DFT results

Within r2SCAN, YSc₃O₆ (space group Pmn2₁, no. 31) is found to have a formation energy per atom of -3.68 eV/atom.